{"formula": "am-InGaZnO4", "case": "24 Zn atoms, melt-quench model no. 7, without defects", "xc": "r²SCAN", "remark": "not checked against measurements; a learned potential made the glass", "mean initial-state Zn 1s BE shift of the 17 atoms with 4 O nearest neighbors (vs. the overall Zn mean) [eV]": 0.08, "mean initial-state Zn 1s BE shift of the 5 atoms with 5 O nearest neighbors (vs. the overall Zn mean) [eV]": -0.15}